Calculated properties

periclase (magnesium monoxide), Nb-on-Mg substitution, charge state +1, S = 1, approximate D4h symmetry by DD-PBE0 on HSE06 geometries → integrated spin density summed over all Mg sites 0.05 electrons, integrated spin density summed over all Nb sites 1.52 electrons, integrated spin density summed over all O sites 0.43 electrons